First-principles data

Formula & Case & Functional & Remark & Result \\
\hline
In_Al defect 4.2 Å beneath the Al/Ni-terminated (110) surface of NiAl & - & BEEF-vdW on rescaled rev-vdW-DF2 geometries & the same calculation in rev-vdW-DF2 missed its lab check on pure metals & In-on-Al defect formation energy E$_{f}$ (chemical potentials: gas-phase InH$_{3}$ − 3/2 H$_{2}$ for In, elemental solid for Al) -0.39 eV \\
the reaction NiCp(NO)* + H* → Ni(NO)* + CpH* on Ni/Si-terminated NiSi(111) & - & r²SCAN+rVV10//rev-vdW-DF2 & the same calculation in rev-vdW-DF2 missed its lab check; the path may rise further; a lower path, on which other bonds change too, may exist; only an estimate, as no saddle converged; further bonds break past the saddle & activation barrier with respect to the separately adsorbed reactants 2.02 eV \\
gas-phase dissociative ionization e⁻ + ZnMe(nBu) → Zn(nBu) + CH3⁺ + 2 e⁻ & - & PBE0-D3(BJ)//ωB97X-D3(BJ) & not checked against measurements & 0 K thermochemical threshold energy 13.00 eV \\
polar orthorhombic ZrO$_{2}$ (space group Pca2₁) & -2% biaxially strained (001) film, homogeneous polarization reversal along the T-phase path & DFT (PBEsol) & the same calculation in r2SCAN+rVV10 missed its lab check; real films switch at far lower fields & intrinsic E$_{c}$ from the steepest slope of the path (forward) 11.2 MV/cm; intrinsic coercive field for backward switching, from the steepest slope of the energy path 11.3 MV/cm \\
alpha-silicon nitride & interstitial Mn, Δμ$_{i}$ = 0 for all elements, relative to the elemental phases & rev-vdW-DF2 with HSE06 band edges & a lower state may be missing; not checked against measurements & formation energy with the Fermi level at midgap 3.31 eV; preferred defect charge q with the electron chemical potential at mid-gap 1 e \\
AlMe2(OiPr) adsorbed on hydroxylated monoclinic HfO2(-111), with 2.3 terminal OH and 2.3 bridging OH per nm² & non-dissociative adsorption, θ = 0.76 nm⁻² & r²SCAN+rVV10 & - & surface deformation energy 1.09 eV; adsorbate strain energy (distortion/interaction analysis) 2.04 eV; E$_{int}$ between the deformed adsorbate and surface -6.37 eV; non-local dispersion part of the adsorption energy -0.68 eV \\
CO$_{2}$ adsorbed on the Al/Co termination of CoAl(110) & - & rev-vdW-DF2 & this method missed its lab check & energy of adsorption (negative = exothermic) -0.89 eV; ΔE$_{form}$ with H$_{2}$O, CH$_{4}$ and H$_{2}$ gases as the energy reference 1.09 eV \\
gas-phase dissociative electron attachment e⁻ + BH3(SMe2) → BH2(SMe2) + H⁻ & - & r²SCAN-D4//ωB97X-D3(BJ) & not checked against measurements & 0 K thermochemical threshold energy 3.10 eV \\